First-principles data

Sr6PN2I3 (C2/m) | HSE | computed minimum direct energy gap 2.64 eV | computed E_gap with SO coupling 2.64 eV | computed spin-orbit-corrected direct band-gap energy 2.64 eV